{"formula": "Hf5C4N", "sg": "C2/m", "case": "(100) surface, 4.7 Å film", "xc": "hybrid DFT (HSE06)", "calculated energy gap [eV]": 0.00}